First-principles data

Calculations on Cu2Mn2O7 (space group C2/c) with DFT-HSE06 yield a calculated band gap of 2.51 eV.

Calculations on La₃FeSiS₇ (space group P6₃) with DFT-HSE06 yield a calculated band gap of 0.97 eV.

With DFT-HSE06, we obtain for potassium nickel vanadium sulfide (K₂NiVS₄) (space group Fddd) a calculated band gap of 1.88 eV.

Calculations on lanthanum silver titanium oxide (LaAgTiO₄) (space group P4/nmm) with GW (G0W0@r2SCAN) yield a calculated band gap of 3.10 eV.

With DFT-HSE06, we obtain for LiAcNbN3 (space group C2/c) a calculated band gap of 1.78 eV.

With DFT-HSE06, we obtain for CsTi(SO₄)₂ (space group P-1) a calculated band gap of 3.00 eV.

With DFT-HSE06, we obtain for silver copper fluoride (Ag₇CuF₁₂) (space group R-3) a calculated band gap of 0.00 eV.

With DFT-r2SCAN, we obtain for calcium silicide (Ca₃Si₅) (space group P-62m) a calculated band gap of 0.00 eV.

With DFT-HSE06, we obtain for CaSbTe₂F (space group P4/nmm) a calculated band gap of 0.00 eV.

Calculations on chromium iron boride (Cr₃FeB₂) (space group Fmm2) with DFT-r2SCAN yield a calculated band gap of 0.00 eV.

Calculations on Na2HfSnS4 (space group P2/m) with DFT-HSE06 yield a calculated band gap of 0.47 eV.

Calculations on lithium palladium gallium oxide (Li₃PdGa₃O₈) (space group R-3m) with DFT-HSE06 yield a calculated band gap of 3.65 eV.

With DFT-HSE06, we obtain for lanthanum yttrium fluoride (LaYF₆) (space group P4₂/m) a calculated band gap of 9.35 eV.

Calculations on ThPuBr5 (space group P21/m) with DFT-HSE06 yield a calculated band gap of 0.00 eV.

Calculations on RaHgO2 (space group R-3m) with DFT-HSE06 yield a calculated band gap of 3.64 eV.

Calculations on Ni₈SiP₂ (space group Immm) with DFT-r2SCAN yield a calculated band gap of 0.00 eV.

With DFT-r2SCAN, we obtain for strontium ruthenium germanide (SrRu₂Ge₃) (space group Cmcm) a calculated band gap of 0.00 eV.

With DFT-HSE06, we obtain for TlZn₄Sb₃O₁₂ (space group R3) a calculated band gap of 3.30 eV.

Calculations on C₁₂H₁₈N₆O (space group C2/c) with r2SCAN+rVV10 yield a calculated band gap of 3.13 eV.

With DFT-HSE06, we obtain for Ca₂(O₂)F₅ (space group Cmmm) a calculated band gap of 1.27 eV.

With DFT-r2SCAN, we obtain for HfMn3Rh4 (space group Im-3m) a calculated band gap of 0.00 eV.

Calculations on potassium lead vanadium oxide (KPbVO₄) (space group Pnma) with DFT-HSE06 yield a calculated band gap of 4.54 eV.

Calculations on yttrium rhodium gallium silicide (YRh₂GaSi) (space group P4/nmm) with DFT-HSE06 yield a calculated band gap of 0.00 eV.

With DFT-HSE06, we obtain for tantalum vanadium oxide (TaVO₅) (space group Pnma) a calculated band gap of 3.56 eV.